Q: What does DFT (PBE) give for the (010) surface of Hg<sub>3</sub>Se<sub>2</sub>Te (Imm2, orthorhombic) (13.6 Å thick film)?
A: The electron affinity χ is 4.96 eV.

Q: What does DFT (LDA) give for the (100) surface of Ga<sub>2</sub>InAs<sub>3</sub> (Imm2, orthorhombic) (4.1 Å thick film)?
A: The electron affinity χ is 3.88 eV.

Task: estimate the PBE+D3 result for the (110) surface of Cs2RbI3 (I4/mmm) (3.8 Å film).
Answer: electron affinity χ 1.41 eV

Task: estimate the DFT (LDA) result for the (100) surface of ordered LiBiSe<sub>1.5</sub>S<sub>0.5</sub> (Imm2, orthorhombic) (11.2 Å thick film).
Answer: electron affinity χ 4.33 eV

Q: What does DFT (PBEsol) give for the (11-20) surface of InAlN2 (P3m1) (6.6 Å film)?
A: The electron affinity χ is 4.33 eV.

Task: estimate the HSE06@PBE result for the (11-20) surface of ordered In<sub>0.5</sub>Al<sub>0.5</sub>P<sub>0.5</sub>As<sub>0.5</sub> (R3m, rhombohedral) (4.1 Å thick film).
Answer: electron affinity χ 3.35 eV

Task: estimate the DFT (LDA) result for the (001) surface of α-cristobalite SiO<sub>2</sub> (8.7 Å thick film).
Answer: electron affinity χ 3.97 eV
In experiments on SiO2 (amorphous), the electron affinity is 0.9 eV (298 K).

Q: What does DFT (LDA) give for an atomically thin sheet of ordered HfS<sub>1.5</sub>Se<sub>0.5</sub> (Cm, monoclinic) (1L) (remark: doubtful)?
A: The electron affinity χ is 5.45 eV.

Q: What does PBE0@PBE give for the (11-20) surface of CuPt-ordered GaP<sub>0.5</sub>As<sub>0.5</sub> (5.9 Å thick film)?
A: The electron affinity χ is 4.37 eV.

Q: What does hybrid DFT (HSE06) give for an atomically thin sheet of InSbSe<sub>3</sub> (R3m, rhombohedral) (1L) (remark: doubtful)?
A: The electron affinity χ is 4.37 eV.

Task: estimate the BLYP result for the (10-10) surface of β-CuCl (13.2 Å thick film).
Answer: electron affinity χ 4.05 eV

Task: estimate the hybrid DFT (HSE06) result for Pb at the Al position (PbAl) in a sheet of Al<sub>2</sub>MgH<sub>8</sub> (substituted fraction x = 1/8) (remark: doubtful).
Answer: electron affinity χ 3.86 eV

Task: estimate the HSEsol result for the (0001) surface of hexagonal Y<sub>2</sub>O<sub>3</sub> (P-3m1, trigonal) (17.4 Å thick film).
Answer: electron affinity χ 1.79 eV
Experiment gives Y2O3 (Ia-3) an electron affinity of 1.84 eV.

Task: estimate the LAK result for an atomically thin sheet of WSSe (R3m, rhombohedral) (2 monolayers) (remark: doubtful).
Answer: electron affinity χ 3.16 eV

Q: What does hybrid DFT (HSE06) give for the (100) surface of Ge<sub>2</sub>Si (Pmn2<sub>1</sub>, orthorhombic) (8.0 Å slab, dangling bonds saturated with H)?
A: The electron affinity χ is 3.04 eV.

Q: What does vdW-DF give for the (11-20) surface of ordered Mg<sub>0.25</sub>Zn<sub>0.75</sub>O (P3m1, trigonal) (4.9 Å thick film)?
A: The electron affinity χ is 3.44 eV.

Q: What does DFT (LDA) give for the (11-20) surface of ordered In<sub>0.4</sub>Al<sub>0.6</sub>P<sub>0.8</sub>As<sub>0.2</sub> (R3m, rhombohedral) (6.0 Å thick film)?
A: The electron affinity χ is 4.98 eV.

Q: What does DFT (PBE) give for the (10-10) surface of wurtzite ZnS (P6<sub>3</sub>mc, hexagonal) (6.6 Å thick film)?
A: The electron affinity χ is 3.51 eV.
Experimentally, ZnS (cubic, F-43m) has an electron affinity of 3.9 eV (298 K).

Q: What does PBE+D3(BJ) give for an atomically thin sheet of ZrSSe (P3m1, trigonal) (4 monolayers) (remark: doubtful)?
A: The electron affinity χ is 5.25 eV.

Task: estimate the DFT (LDA) result for an atomically thin sheet of BiSnSbTe<sub>4</sub> (R3m, rhombohedral) (1L).
Answer: electron affinity χ 4.57 eV

Q: What does DFT (PBE) give for the (10-10) surface of wurtzite CdTe (P63mc) (16.2 Å film)?
A: The electron affinity χ is 4.23 eV.
Experimentally, CdTe (zinc blende, F-43m) has an electron affinity of 4.28 eV (300 K).

Q: What does DFT (PBE) give for the (110) surface of sphalerite ZnTe (6.6 Å thick film)?
A: The electron affinity χ is 3.57 eV.
When ZnTe (cubic, F-43m) is measured, the electron affinity is 3.5 eV.

Task: estimate the DFT (PBEsol) result for the (110) surface of BN (F-43m, cubic) (9.0 Å thick film).
Answer: electron affinity χ 4.49 eV
When BN (cubic, F-43m) is measured, the electron affinity is -0.3 eV.

Q: What does HSE06@PBE give for the (110) surface of zinc-blende GaAs (F-43m, cubic) (18.3 Å thick film)?
A: The electron affinity χ is 4.00 eV.
Experimentally, it has an electron affinity of 4.07 eV (single crystal, (110) face, photoelectric threshold minus gap).